First-principles data

| Formula | Symmetry | Case | Method | Remark | Result |
|---|---|---|---|---|---|
| low-density a-InGaZnO$_4$ (ρ = 5.53 g/cm³) | - | In atom (neighbours O at 2.10, 2.17 and 2.28 Å; nearest metal Zn at 3.33 Å; 2.19 Å from the defect) with the most spin in its sphere at an O vacancy holding one H (charge 0; as H on metal; the missing O was bonded to 2 In and 1 Zn; nearest metals Zn at 1.9 Å, In at 2.2 Å, In at 2.2 Å, In at 3.2 Å and Zn at 3.2 Å) | HSE06 on r2SCAN geometries | not checked against measurements; a learned potential made the glass; it may ionize in a larger cell; this method's Ga and In couplings were 30 to 70% too small in two measured radicals; the isotropic part lacks core polarization; this form is never the stable one in HSE06 | isotropic ¹¹⁵In hyperfine coupling 8928 MHz; principal ¹¹⁵In hyperfine value (smallest in size) 8848 MHz; principal ¹¹⁵In hyperfine value (middle in size) 8853 MHz; principal ¹¹⁵In hyperfine value (largest in size) 9082 MHz |
| α-Al$_2$O$_3$(0001), hydroxylated, 15.3 bridging OH groups/nm² | - | reaction O-H* + SiH2(NEt2)2 → O-SiH2(NEt2)* + HNEt2 (first ligand exchange), 1.37 nm² slab cell | r2SCAN+rVV10 | - | zero-point correction to the activation barrier (from the adsorbed state) -0.09 eV; zero-point correction to the transition-state energy (relative to the separated reactants) -0.08 eV; zero-point correction to the adsorption energy before reaction 0.01 eV; zero-point correction to the reaction energy (from the separated reactants to the separated products) 0.02 eV |
| amorphous Ga2O3 | - | Ga atom (bonded to 5 O at 1.81 to 2.25 Å), defect-free, quenched sample 1 | DFT (r2SCAN) | such values missed their lab check; a learned potential made the glass | quadrupole coupling C_Q of ⁷¹Ga 21.5 MHz; field-gradient asymmetry η 0.89 |
| model SiOCH: methylated a-SiO$_2$, 2.8 Si-CH$_3$ nm⁻², 1.4 OH nm⁻² | - | reaction BuNH2 → C4H10N* + H* (by N-H scission, opening one of the surface's Si-O bonds; BuNH2 = butylamine), 10 Pa gas pressure, 1.45 nm² cell | transition-state theory on optB88-vdW//r2SCAN+rVV10 | r2SCAN+rVV10 missed its lab check on sticking probabilities; a lower path may exist; one patch of a glass that a learned potential made; the product can fall back, so it assumes a further step that takes 1 s; the slab may have a lower form; with estimated vibrations | log10 of the net rate per site in s⁻¹, ignoring competing reactions (150 °C) -7.4; log10 of the net rate per site in s⁻¹, ignoring competing reactions (250 °C) -8.4; log10 of the net rate per site in s⁻¹, ignoring competing reactions (350 °C) -9.3; log10 of the net rate per site in s⁻¹, ignoring competing reactions (450 °C) -10.0 |
| hydroxylated anatase TiO$_2$(001) surface with a terminal OH density of 4.7 nm⁻² | - | reaction OH* + EtSH → SEt* + H2O (surface group's replacement), 1.28 nm² slab cell | transition-state theory on ωB97M-V//r2SCAN+rVV10 | not checked against measurements; the barrier may be largely the molecule's release from another site; the products lie above the transition state | log10 of the rate of crossing the barrier in s⁻¹ (from the gas at 1 Torr, per free site, 100 °C) -3.5; log10 of the rate of crossing the barrier in s⁻¹ (from the gas at 1 Torr, per free site, 200 °C) -2.6; log10 of the rate of crossing the barrier in s⁻¹ (from the gas at 1 Torr, per free site, 300 °C) -1.9; log10 of the rate of crossing the barrier in s⁻¹ (from the gas at 1 Torr, per free site, 400 °C) -1.5; log10 of the rate constant of crossing the barrier in s⁻¹ (from the adsorbed state, 100 °C) 0.9; log10 of the rate constant of crossing the barrier in s⁻¹ (from the adsorbed state, 200 °C) 3.4 |
| CH$_2$CHCHC(ads) → CHCHCHC(ads) + H(ads) on Al-terminated RuAl(100) | - | - | harmonic transition-state theory on optB88-vdW//rev-vdW-DF2 | the same calculation in rev-vdW-DF2 missed its lab check on barriers | log10 of the forward rate constant in s⁻¹ (200 °C) 1.2; log10 of the forward rate constant in s⁻¹ (300 °C) 3.3; log10 of the forward rate constant in s⁻¹ (400 °C) 4.8; log10 of the backward rate constant in s⁻¹ (300 °C, per site at unit coverages) 5.9 |
| amorphous phase of In-Ga-Zn-O with 1:3:6 cation stoichiometry | - | O atom (neighbours Zn at 1.97 Å (which has 4 O), Zn at 2.00 Å (4 O), In at 2.03 Å (5 O); 2.81 Å from the defect) at an O vacancy (charge 0; the missing O was bonded to 1 In, 2 Ga and 1 Zn; nearest metals Ga at 1.6 Å, Ga at 1.7 Å, Zn at 1.8 Å, In at 2.8 Å and Ga at 3.2 Å) | HSE06 on r2SCAN geometries | such values missed their lab check; a learned potential made the glass | quadrupole coupling C_Q of ¹⁷O 5.54 MHz; field-gradient asymmetry η 0.33 |
| tetragonal (P42/nmc) phase of HfO$_2$ doped with Lu on 6.25% of cation sites, with 1.56% of the O sites vacant for charge compensation | - | zero pressure, one Hf$_{30}$Lu$_2$O$_{63}$ SQS | HSE06 on r2SCAN+rVV10 geometries | not checked against measurements | theoretical band gap (counting any defect levels) 6.0 eV |
| MoH$_2$F$_3$ → MoHF$_3$ + H (gas phase) | - | - | r2SCAN-D4//ωB97X-D3(BJ) | not checked against measurements | bond dissociation energy at 0 K 1.79 eV |
| two-atom system of uncharged B and Ni in free space | - | lowest electronic state found, relative to the separated-atom limit | scalar-relativistic MP2 | not checked against measurements; far from CCSD(T), as second order isn't enough | interaction energy (1 Å apart) 11.98 eV; interaction energy (1.1 Å apart) 4.548 eV; interaction energy (1.3 Å apart) -3.427 eV; interaction energy (1.4 Å apart) -5.426 eV |
| H-covered Ge(001)-2×1, strained by −1.5% in its plane | - | reaction H* + H* → H2(g) (recombinative desorption) with one atom from each of two neighbouring top atoms that aren't dimerised (GeH-H and GeH-H), 2.48 nm² cell | RPBE//r2SCAN+rVV10 | r2SCAN+rVV10 missed its lab check on barriers; a lower path may exist | activation barrier 1.87 eV; reverse barrier (from an intermediate) 2.18 eV |
| amorphous indium-zinc oxide (5:1 In:Zn) | - | O atom (bonded to 4 In; 3.35 Å from the defect) at an O vacancy (charge 0; the missing O was bonded to 3 In and 1 Zn; nearest metals In at 1.8 Å, Zn at 2.4 Å, In at 2.6 Å, In at 2.7 Å and In at 3.0 Å) | DFT (r2SCAN) | such values missed their lab check; a learned potential made the glass; it may ionize in a larger cell | quadrupole coupling C_Q of ¹⁷O -3.41 MHz; field-gradient asymmetry η 0.82 |
| the aqueous cleavage of the Si-O bond of Si(OSiH3)3-OH (a cluster model of SiO2) by acid hydrolysis with H3O⁺ | - | 3 further explicit waters, etchant at 1 mol/L, associative path | ωB97M-V/C-PCM//B3LYP-D4 | this method missed its lab check; probably too high, as the hydronium must stay beside the bond | Gibbs energy barrier at 25 °C (largest rise from the reactants or any minimum reached first) 75.8 kJ/mol; log10 of the Eyring rate per bond in s⁻¹ (25 °C, 1 mol/L of etchant) -0.5 |
| amorphous Ga-Zn oxide (Ga:Zn = 2:1) | - | O atom (neighbours Ga at 1.82 Å (which has 3 O), Zn at 1.89 Å (4 O), Ga at 1.95 Å (5 O); 3.1 Å from the defect) at an O vacancy holding one H (charge 0; as H on metal; the missing O was bonded to 3 Ga; nearest metals Ga at 1.7 Å, Ga at 1.7 Å, Ga at 2.0 Å, Ga at 3.3 Å and Zn at 3.4 Å) | HSE06 on r2SCAN geometries | a learned potential made the glass; this form is never the stable one in HSE06 | net s spin on the atom (in its PAW sphere) 0.007 electrons; net p spin on the atom (in its PAW sphere) 0.072 electrons |
| ZrB$_{12}$ (zirconium dodecaboride) | Fm$\bar{3}$m | geometry optimized at the r²SCAN level | PBEsol + Boltzmann transport with a constant relaxation time | the same calculation in r2SCAN missed its lab check on Hall coefficients for a constant mean free path | ordinary weak-field Hall coefficient at 295 K (negative if electron-like) -2.44 ×10⁻¹⁰ m³/C |
| tetragonal (P42/nmc) phase of HfO$_2$ doped with Ba on 3.12% of cation sites, with 1.56% of the O sites vacant for charge compensation | - | epitaxially strained to the (001) plane of the polar phase at -1% biaxial strain, in its own lowest-energy orientation, single Hf$_{31}$BaO$_{63}$ SQS | r2SCAN+rVV10 | not checked against measurements; the tetragonal cell is distorted, and is tetragonal only on average | mean optical permittivity 4.74 |
| Cu$_2$Sc | I4/mmm | (111)-oriented single crystal, current in the (111) plane at 90° to [1$\bar{1}$0], completely diffuse boundary scattering at the surfaces | r2SCAN + a Boltzmann size-effect model | not checked against measurements; its bulk resistivity comes from a calculation that missed its lab check | thin-film resistivity at 295 K (5 nm thick) 30.0 μΩ cm; thin-film resistivity at 295 K (10 nm thick) 22.4 μΩ cm; thin-film resistivity at 295 K (20 nm thick) 18.3 μΩ cm |
| gaseous Sn(tBu)(NMe2) | - | name: (tert-butyl)(dimethylamido)tin | ωB97M-V//ωB97X-D3(BJ) | - | Sn 5p share of the extra electron's orbital in the relaxed anion 96 %; root-mean-square radius of the extra electron's orbital in the relaxed anion 2.2 Å |
| bare Cu(111) | - | reaction HfCp(NMe2)3 → C11H22HfN3* + H* (by C-H scission; HfCp(NMe2)3 = (cyclopentadienyl)tris(dimethylamido)hafnium) at a full inhibitor layer of ethanethiol (bound by EtSH → C2H5S* + ½ H2; 6.1 per nm²), less one molecule per cell,, 1.48 nm² cell, gas at 10 Pa | transition-state theory on rev-vdW-DF2//r2SCAN+rVV10 | not checked against measurements; the inhibitors move aside, over an unknown barrier; with estimated vibrations | Arrhenius activation energy of the reaction from the adsorbed state (250 °C) 1.51 eV; log10 of the rate constant of the reaction from the adsorbed state in s⁻¹ (250 °C) -1.9; log10 of the reaction probability per collision (250 °C) -16.5 |
| a-SiC:H with 42 at.% H (modeled as Si$_{40}$C$_{44}$H$_{60}$) | - | reaction Si-CH3 + HF → Si-F + CH4 of one molecule with one Si-CH3 bond, at one 1.88 Å bond picked for a low transition state, with the attacked Si bonded to 2 C and 2 Si, and the leaving C to 3 H and 1 Si at angles of 108°, 109° and 114° to the bond, before the molecule comes | r2SCAN+rVV10 | the glass is a bond-switching model | Bader charge of the attacked Si 1.65 e; Bader charge of the leaving C -0.69 e |
| baddeleyite-type hafnium dioxide | - | Al substituting for Hf, charge 0, spin 1/2, about C1 symmetry, nucleus: Hf with 7 O at 2.03 to 2.29 Å, 2.29 Å from the atom with the most spin | PBEsol on HSE06 geometries | a lower, rearranged state exists; the isotropic part lacks core polarization | isotropic ¹⁷⁷Hf hyperfine coupling a -12.3 MHz; axial ¹⁷⁷Hf hyperfine coupling b (A∥ = a + 2b) -0.51 MHz |
| the aqueous cleavage of the B-O bond of B(OH)2-OSi(OH)3 (a cluster model of borosilicate glass) by H3PO4 | - | 2 further explicit waters, etchant at 1 mol/L, associative path | PBE0-D3(BJ)/SMD//B3LYP-D4 | this method missed its lab check | Gibbs energy barrier at 25 °C (largest rise from the reactants or any minimum reached first) 52.3 kJ/mol; log10 of the Eyring rate per bond in s⁻¹ (25 °C, 1 mol/L of etchant) 3.6 |
| Si-terminated PtSi(011) slab (axes b < a < c) carrying adsorbed SiF | - | - | r2SCAN+rVV10//rev-vdW-DF2 | the same calculation in rev-vdW-DF2 missed its lab check | formation energy (against HF(g), SiH4(g) and H2(g)) -1.48 eV |
| CN/ZrSi$_2$(021) adlayer (Si-terminated substrate, axes c < a < b) | - | simulation cell of 0.92 nm² in the surface plane | RPBE//rev-vdW-DF2 | not checked against measurements; the surface itself rearranges; may be far too high, as forms that rebuild the surface were set aside | mean formation energy per adsorbate (15.3 per nm², against CH4(g), NH3(g) and H2(g)) 3.03 eV |
| bare Pt(111) surface | - | one impact of a neutral 6.8 eV Xe atom, incidence angle 45° from the surface normal, impact parameters 1.30 and 0.93 Å to two top-layer Pt atoms, slab at 0 K, at peak force on the projectile | PBEsol on r2SCAN geometries | not checked against measurements; one trajectory, not a mean | potential energy (relative to the slab at rest and the projectile far away) 2.27 eV |
| Si3Ge (P-4m2) with Ga on 1.04% of the Si sites (3.8×10²⁰ cm⁻³) | - | ordered alloy, periodic array of neutral dopants, site beside 2 Si and 2 Ge, at the undoped r2SCAN lattice, site symmetry mm2, no spin-orbit coupling | LAK on r2SCAN geometries | not checked against measurements; another form is close in energy, and other methods may prefer it | energy of the conduction valley at 0.33 of the way from Γ to Z relative to the band edge (undoped host) 0.156 eV; change on doping in the energy of the conduction valley at 0.33 of the way from Γ to Z relative to the band edge 0.001 eV |
| third transition state in the aqueous cleavage of the Si-Si bond of SiH2(OH)-SiH2SiH3 (a cluster model of silicon) by HF | - | 3 further explicit waters, etchant at 1 mol/L, associative path; at this point: H transfer | B3LYP-D4/C-PCM | - | Si-Si distance (bond to the leaving group) 4.104 Å; magnitude of the imaginary frequency 701 cm-1 |
| gaseous tris(tert-butoxy)(hydroxy)silane (Si(OH)(OtBu)3) | - | C atom (bonded to O and 3 C; one of 3 alike), isolated molecule | HSE06 ΔSCF on r2SCAN+rVV10 geometries | - | core-level C 1s binding energy (from the vacuum level, calibrated to one measured line) 292.10 eV; core-level C 1s binding-energy shift (relative to C bonded to 4 H in gaseous CH4) 1.26 eV |
| diffusion of subsurface O toward the Si-terminated TaSi$_2$(10$\bar{1}$2) surface | - | 1.0 × 10¹⁴ O atoms/cm², migration from the most favorable site 2.15–4.3 Å deep to the most favorable one no deeper than 2.15 Å | RPBE + harmonic transition-state theory on rescaled rev-vdW-DF2 geometries and vibrations | not checked against measurements | log10 of the rate constant in s⁻¹ (200 °C) 12.2; log10 of the rate constant in s⁻¹ (300 °C) 12.3; log10 of the rate constant in s⁻¹ (400 °C) 12.4 |
| Cl–Si(100)(2×1) with one Si–Cl bond per dimer atom | - | C atom (in C2H6In; bonded to 3 H and In; one of 2 alike) of reacted InMe3 (split into C2H6ClIn (with Cl from the slab, with no bond to the surface) and CH3 (on Si)), θ = 0.85 nm⁻² | PBEsol ΔSCF on r2SCAN+rVV10 geometries | not checked against measurements; other products may be lower | core-level C 1s binding-energy shift (relative to C bonded to 3 H and In in gaseous InMe3) -0.27 eV |
| decomposition of surface-bound BH$_2$N(CH$_3$)$_2$ to surface-bound BHN(CH$_3$)$_2$ and hydrogen adatom on W(110) | - | - | r2SCAN+rVV10//rev-vdW-DF2 | the same calculation in rev-vdW-DF2 missed its lab check | activation barrier from the adsorbed reactant 0.43 eV; energy of the transition state relative to the gas-phase reactant -2.70 eV |
| the reaction HCOOH* → CHOH* + O* on Mo(110) precovered with 8.9 Cl per nm² | - | 1.12 nm² cell | RPBE//rev-vdW-DF2 | not checked against measurements; the layer rearranges into a higher form than its reference, and a lower one may exist | reaction energy (each species adsorbed separately) 0.83 eV |